We ran PBEsol on HSE06 geometries on a beryllium-for-aluminum substitution complexed with an yttrium-for-aluminum substitution in AlN (defect charge 0, electron spin 1/2, point symmetry ~C1) and found that its sum of Al atomic spin populations is 0.03 electrons, its sum of Be atomic spin populations is 0.00 electrons, its sum of N atomic spin populations is 0.92 electrons and its sum of Y atomic spin populations is 0.05 electrons.